Calculated properties

## Pb2KCuS2F2 (space group P-4m2)
hybrid DFT (HSE06) results
remark: doubtful
hole mass (harmonic mean over directions): 0.995 m_e

## trigonal ordered GaP0.5As0.375Sb0.125 (space group P3m1), under uniaxial strain of +1% in the [11-20] direction
DFT (r2SCAN) results
lattice constant a: 3.957 Å
lattice constant c: 26.11 Å
density: 4.791 g/cm³
mean distance to the nearest neighbour: 2.403 Å
mean transverse strain: -0.234 %

## AgGeSeF (space group P4/nmm)
DFT (PBEsol) results
energy of formation: -0.73 eV per atom

## orthorhombic ordered InP0.2Sb0.8 (space group Cmmm)
DFT (r2SCAN) results
volume: 27.6 Å³ per atom

## trigonal ordered Mg0.25Zn0.75S0.25Se0.75 (space group P3m1)
DFT (PBEsol) results
elastic constant C13: 39.11 GPa
elastic constant C33: 117.8 GPa
elastic constant C44: 17.67 GPa
Poisson's ratio (Hill average): 0.333
longitudinal speed of sound in a polycrystal: 4.543 km/s
transverse speed of sound in a polycrystal: 2.271 km/s

## monoclinic LuO4Sb (space group P21/c)
hybrid DFT (HSE06) results
calculated smallest direct gap: 4.433 eV

## TiCuNi3Al (space group Amm2)
DFT (r2SCAN) results
density: 7.279 g/cm³
mean distance to the nearest neighbour: 2.467 Å
lattice constant a: 4.226 Å
lattice constant b: 4.201 Å
lattice constant c: 8.081 Å
mean distance from the Ni site to its 14 nearest neighbours: 2.664 Å

## cubic CoRhTaZn (space group F-43m)
DFT (PBEsol) results
lattice constant a: 6.002 Å
density: 12.54 g/cm³
mean distance to the nearest neighbour: 2.599 Å
shortest distance from Rh to its first shell of neighbours: 2.599 Å
longest distance from Rh to its first shell of neighbours: 2.599 Å

## rhombohedral ordered In0.4Ga0.6N (space group R3m)
DFT (PBEsol) results
remark: doubtful: the gap is so narrow that the bands may be inverted
mean electron mass: 0.05 electron masses

## orthorhombic AlLi2MnO4 (space group Pmn21)
DFT (PBEsol) results
energy of formation: -2.23 eV per atom

## Ag3VSSe3 (space group R3m)
BLYP results
remark: doubtful: it includes the strain energy of another functional's geometry
energy of formation: -0.41 eV per atom

## 2H-AlCuO2, +2.25% shear deformation between [1-100] and [0001]
HSE06+BSE results
binding energy of the lowest direct exciton: 0.591 eV
energy of the lowest bright exciton: 3.582 eV
refractive index at 589 nm with excitons: 2.459